Simulation summary

r2SCAN+rVV10 run on Sn_6/hydroxylated α-Al2O3(0001) with 15.3 μ-OH per nm², minimum-energy piled-up or vertical arrangement finished: shortest intracluster Sn–Sn distance = 2.86 angstrom, distance to the nearest surface O atom = 2.28 angstrom, sum of the Bader charges of the cluster atoms = 0.01 e, total Hirshfeld spin moment of the cluster = 0.0 Bohr magnetons, adhesion energy relative to the free cluster frozen in its supported geometry (positive = bound) = 1.21 eV
r2SCAN+rVV10 run on tin cluster (n = 3) on a graphene support, most stable flat-lying geometry finished: shortest intracluster Sn–Sn distance = 2.83 angstrom, distance to the nearest surface C atom = 3.66 angstrom, sum of the Bader charges of the cluster atoms = 0.06 e, total Hirshfeld spin moment of the cluster = 2.0 Bohr magnetons, adhesion energy relative to the free cluster frozen in its supported geometry (positive = bound) = 0.47 eV